First-principles data

rock salt HfN in Fm$\bar{3}$m, cubic / AM05 / density of states within about 0.4 eV of the Fermi level 0.300 states/eV per atom
HfTiSe4 in P-3m1, Zr substituting for Ti, 1 in 4 / PBE+D3(BJ) / density of states within about 0.4 eV of the Fermi level 0.210 states/eV per atom
InB$_2$PAs$_2$ in P3m1, trigonal, Zn-for-B substitution (next to 4 As), 1 out of 8 / DFT-r2SCAN / density of states within about 0.4 eV of the Fermi level 0.129 states/eV per atom
CuInSe$_2$ in R3m, rhombohedral / PBE+D3(BJ) / density of states within about 0.4 eV of the Fermi level 0.144 states/eV per atom
NbMoCN in P3m1, trigonal, Sb-for-Mo substitution, Sb doping level: 11.1% / DFT-r2SCAN / density of states within about 0.4 eV of the Fermi level 0.377 states/eV per atom
CaMnSi in P4/nmm, tetragonal, Al-for-Si substitution, Al doping level: 25% / MS2 / density of states within about 0.4 eV of the Fermi level 0.596 states/eV per atom / spin polarisation near the Fermi level -25.59 % / net spin moment of the cell 9.507 μB / largest spin moment on one atom 2.379 μB
SnSiGe2 in Cm / DFT (LDA) / density of states within about 0.4 eV of the Fermi level 0.062 states/eV per atom / energy of mixing from SnSi3 and SnGe3 in the R3m structure 5.751 meV/atom
ordered Ge$_{0.5}$Si$_{4.5}$C in P1, triclinic, neutral Si monovacancy (site 9 of 9), simulation box of 24 atoms / optB88-vdW / density of states within about 0.4 eV of the Fermi level 0.216 states/eV per atom